r2SCAN+rVV10 run on AgIn₃₂As₇P₂₄ (Cmm2) finished: shear modulus = 29 GPa, E-modulus = 75 GPa
DFT (r2SCAN) run on YScIr₃Al (R3m) finished: density ρ = 11.91 g cm⁻³, formation energy ΔEcp relative to the most competing phases = 63 meV per atom, cohesive energy (E_coh) = 6.50 eV/atom, total density of states (TDOS) at EF = 0.50 per eV per atom
HSE06, as a correction to r2SCAN+U run on CdCl2-type NiO₂, (0001) facet, against: GaAs finished: HSE06-calculated ionization energy (IE) = 9.58 eV, depth of the HSE06 conduction band minimum below the vacuum level = 6.86 eV
DFT (r2SCAN) run on stannite Cu₂ZnGeS₄ (I4̄2m) finished: shear modulus = 37 GPa, E-modulus = 97 GPa
DFT (PBEsol) run on Zr₃Zn (I4/mmm) finished: bulk elastic modulus = 102 GPa
DFT (r2SCAN) run on ScTi₂N (Cmmm), interstitial S (Sᵢ) finished: Eb of one added S atom = 1.55 eV, relaxation volume Ω_rel of an interstitial sulfur atom = 18.1 Å³, change in the cell's net magnetic moment due to a single sulfur interstitial = 0.00 Bohr magnetons
DFT (r2SCAN) run on FeNbTe₃ (P2₁/m), (100) facet finished: ionisation energy = 4.86 eV
DFT (r2SCAN) run on CdSiAsP (I212121) finished: density ρ = 4.55 g cm⁻³, formation energy ΔEcp relative to the most competing phases = 6 meV per atom, cohesive energy (E_coh) = 3.24 eV/atom